First-principles data

| compound | system | theory | remark | result |
|---|---|---|---|---|
| oxygen vacancy near the a-SiO₂/a-InGaZnO₄ interface | 1.6 Å into the amorphous SiO2 from interface 1, total charge 0, reaction: the O vacancy + H2 → 2 H on its cations | r2SCAN | one path at one site in one model; the bonds that change differ from those named; may include a change elsewhere in the stack; only H's modes are counted; not checked against measurements | zero-point energy correction to the forward activation energy, with hydrogen 0.076 eV; zero-point energy contribution to the forward reaction barrier for deuterium 0.054 eV; zero-point shift of the backward barrier, protium -0.085 eV; zero-point vibrational energy correction to the reverse activation barrier, deuterium isotope -0.060 eV; ZPE correction to ΔE_rxn with ordinary hydrogen (protium) 0.161 eV; zero-point energy correction to the reaction energy, with deuterium 0.114 eV |
| PH(a) → H(a) + P(a) dissociation step on the Ni/Si-terminated NiSi(111) facet | - | harmonic transition-state theory on rev-vdW-DF2 | this method missed its lab check on barriers | log10 of the rate constant of the forward reaction in s⁻¹ at 200 °C 12.0; log10 of the rate constant of the forward reaction in s⁻¹ at 300 °C 12.2; log10 of the rate constant of the forward reaction in s⁻¹ at 400 °C 12.4; log10 of the backward rate constant in site⁻¹ s⁻¹ at 300 °C and unit coverages 4.8 |
| alpha-quartz germanium dioxide | point defect Zn_Ge | HSE06 | - | E_ZPL (electron capture, initial charge -1) 2.85 eV; reorganisation energy λ for electron capture by a centre of charge -1 1.33 eV; average phonon energy ⟨ħω⟩ for electron trapping at a defect of charge -1 62 meV; HR factor S, lower limit (e⁻ capture, charge state -1) 21.6; classical activation energy for non-radiative electron capture by a centre of charge -1 0.44 eV; emission maximum assuming radiative electron capture by a center of charge -1 1.53 eV |
| oxygen vacancy near the a-Al₂O₃/a-In₃GaZn₂O₈ interface | d = 0.1 Å from interface 1 into a-In₃GaZn₂O₈, first shell 1 Al / 1 Ga / 1 In | HSE06 | one site in one model | total spin magnetic moment (q = +1) 1 μ_B; shortest Al–In separation across the vacancy, charge state +1 3.01 angstrom; maximum Hirshfeld spin moment on a single atom (In), charge state +1 0.41 μ_B |